Calculated properties

| Compound | Space group | Case | Theory | Frequency at 50% cumulative lattice thermal conductivity [cm⁻¹] | Frequency at 90% cumulative lattice thermal conductivity [cm⁻¹] |
|---|---|---|---|---|---|
| CaCu3O4 | Cmmm | at 300 K | DFT-r2SCAN | 87 | 247 |
| LiRhS4 | P21/c | at 600 K | DFT-r2SCAN | 88 | 174 |
| Mg2Mn(PO4)2 | P2_1/c | at 300 K | r2SCAN+U | 70 | 173 |
| Sr2AlRuO6 | Fm-3m | at 600 K | DFT-r2SCAN | 133 | 374 |
| P2Se | P2_1/m | at 300 K | r2SCAN+rVV10 | 63 | 195 |
| MnTa2O6 | P42/mnm | at 600 K | r2SCAN+U | 72 | 271 |
| L21 Fe2NbAl | - | at 600 K | DFT-r2SCAN | 156 | 279 |
| hexagonal FeInO3 | - | at 600 K | r2SCAN+U | 84 | 239 |
| Co(SO4)F | P-1 | at 300 K | r2SCAN+U | 73 | 249 |
| YSc3S6 | P2_1/m | at 300 K | DFT-r2SCAN | 68 | 189 |
| CaPdTeO6 | P-31c | at 300 K | DFT-r2SCAN | 91 | 172 |
| AgTaTeO6 | P-31c | at 600 K | DFT-r2SCAN | 61 | 268 |
| MgZr4O9 | C2/m | at 600 K | DFT-r2SCAN | 94 | 219 |
| baddeleyite-type HfO2 | - | at 600 K | DFT-r2SCAN | 81 | 357 |
| Nd4N2Se3 | C2/c | at 600 K | DFT-r2SCAN | 42 | 176 |
| 2H-AgGaO2 | - | at 600 K | DFT-r2SCAN | 94 | 252 |
| IrPS | P2_13 | at 300 K | DFT-r2SCAN | 91 | 139 |
| SnGe3 | P-4m2 | at 300 K | DFT-r2SCAN | 46 | 108 |
| YBiO3 | Pnma | at 600 K | DFT-r2SCAN | 49 | 188 |
| Ba3Si4P6 | P2_1/m | at 600 K | DFT-r2SCAN | 52 | 398 |
| BaAl2Si2O8 | P21/c | at 600 K | DFT-r2SCAN | 48 | 366 |
| SrCa2S3 | P-3m1 | at 300 K | DFT-r2SCAN | 89 | 177 |
| BaSi4O9 | P321 | at 600 K | DFT-r2SCAN | 96 | 447 |
| BaHo2O4 | Pnma | at 600 K | DFT-r2SCAN | 57 | 136 |
| Bi2Si3O9 | P6_3/m | at 600 K | DFT-r2SCAN | 41 | 314 |
| K2ZrGe2O7 | C2/c | at 600 K | DFT-r2SCAN | 59 | 304 |
| Rb2Ni2TeO6 | C2/m | at 300 K | r2SCAN+U | 65 | 212 |
| MgSeO3·2H2O | P2_1/c | at 300 K | DFT-r2SCAN | 60 | 134 |
| CuPtO2 | Pmna | at 300 K | DFT-r2SCAN | 62 | 145 |
| P2Te2O9 | Cc | at 600 K | DFT-r2SCAN | 42 | 195 |
| La2O2S | P6_3/mmc | at 300 K | DFT-r2SCAN | 60 | 135 |
| AuAlS2 | R-3m | at 300 K | DFT-r2SCAN | 75 | 203 |